HfTiO4 in Pnc2, orthorhombic, neutral Ti vacancy defect, periodic cell with 24 atoms by MS1 => calculated energy separation between the highest filled and lowest empty states 0.829 eV
MoWS2Te2 in P-6m2, hexagonal, substitutional Bi impurity at the Mo site, 1 of 4 replaced by rev-vdW-DF2 => calculated energy separation between the highest filled and lowest empty states 0.000 eV
CaMgP in I4/mmm, Pb substituting for Mg, 1 in 10 by HSE06 => calculated energy separation between the highest filled and lowest empty states 0.066 eV
FrSbO3 in R-3, rhombohedral, substitutional N impurity at the O site, 1 of 18 replaced by HSE06 => calculated energy separation between the highest filled and lowest empty states 2.849 eV, total spin magnetic moment of the cell 1 μ_B, largest on-site spin moment 0.778 μ_B
CsNaPbF6 in P312, trigonal, neutral interstitial H, periodic cell with 27 atoms by DD-r2SCANH => calculated energy separation between the highest filled and lowest empty states 4.800 eV, total spin magnetic moment of the cell 1 μ_B, largest on-site spin moment 0.230 μ_B
Rb2KAs in P63/mmc, hexagonal, substitutional Si impurity at the As site, 1 of 8 replaced by HSE06 => calculated energy separation between the highest filled and lowest empty states 0.000 eV
B20 RuGe, substitutional In impurity at the Ru site, 1 of 16 replaced by SOGGA => calculated energy separation between the highest filled and lowest empty states 0.000 eV
Zr2TiPd2Ni2As4 in P1, neutral Ni-on-Zr antisite (11-fold site), 33-atom cell by r2SCAN+rVV10 => calculated energy separation between the highest filled and lowest empty states 0.000 eV
TmAl3B4O12 in R32, rhombohedral, substitutional N impurity at the O site (site 1 of 3), 1 of 24 replaced by r2SCAN0 => calculated energy separation between the highest filled and lowest empty states 5.186 eV, total spin magnetic moment of the cell 5 μ_B, largest on-site spin moment 1.951 μ_B
Ge5Si3 in Amm2, orthorhombic by GFN1-xTB (tight binding) => calculated energy separation between the highest filled and lowest empty states 0.000 eV
La2MoO6 in I41/acd, tetragonal, substitutional vanadium impurity at the Mo site, 1 of 4 replaced by r2SCANh => calculated energy separation between the highest filled and lowest empty states 0.000 eV, total spin magnetic moment of the cell 1 μ_B, largest on-site spin moment 0.091 μ_B
In7AlAs5Sb3 in Pm, monoclinic, substitutional P impurity at the Sb site (site 1 of 3), 1 of 6 replaced by PBEsol => calculated energy separation between the highest filled and lowest empty states 0.000 eV
CaSb7Te6 in Pm, monoclinic, short dopant–dopant distance by HSE06 => calculated energy separation between the highest filled and lowest empty states 0.000 eV
RbHgSbSe3 in P21/c, monoclinic, substitutional In impurity at the Hg site, 1 of 4 replaced by r2SCAN => calculated energy separation between the highest filled and lowest empty states 0.000 eV
SrAl4O7 in C2/c, monoclinic, substitutional vanadium impurity at the Sr site, 1 of 4 replaced by r2SCAN+rVV10 => calculated energy separation between the highest filled and lowest empty states 1.921 eV
ilmenite CdSnO3 in R-3, rhombohedral, substitutional Cu impurity at the Sn site, 1 of 8 replaced by PBEsol => calculated energy separation between the highest filled and lowest empty states 0.000 eV
LaAlWO6 in P312, trigonal, substitutional Ti impurity at the La site, 1 of 6 replaced by HSE06 => calculated energy separation between the highest filled and lowest empty states 2.544 eV, total spin magnetic moment of the cell 1 μ_B, largest on-site spin moment 0.681 μ_B
tetragonal LaVO4 in I41/amd, Ir substituting for V, 1 in 6 by HSE06 => calculated energy separation between the highest filled and lowest empty states 1.977 eV
Ta7NbN8 in C2, monoclinic by HSE06 => calculated energy separation between the highest filled and lowest empty states 0.000 eV
NaBa4CuC2O10 in I-42m, tetragonal by r2SCAN+D4 => calculated energy separation between the highest filled and lowest empty states 1.536 eV
MgV2O2F6 in C2, neutral O interstitial, 33-atom cell by PBE0 => calculated energy separation between the highest filled and lowest empty states 3.824 eV, total spin magnetic moment of the cell 6 μ_B, largest on-site spin moment 0.917 μ_B
In2Ga2AsSb3 in P3m1, trigonal, substitutional Se impurity at the As site, 1 of 4 replaced by PBEsol => calculated energy separation between the highest filled and lowest empty states 0.000 eV
HfPtSi in Pnma, orthorhombic, substitutional Sb impurity at the Si site, 1 of 8 replaced by HSE06 => calculated energy separation between the highest filled and lowest empty states 0.000 eV
CdZnO2 in I-42d, tetragonal, neutral Cd vacancy defect, periodic cell with 32 atoms by HSE06 => calculated energy separation between the highest filled and lowest empty states 1.059 eV, total spin magnetic moment of the cell 2 μ_B, largest on-site spin moment 0.419 μ_B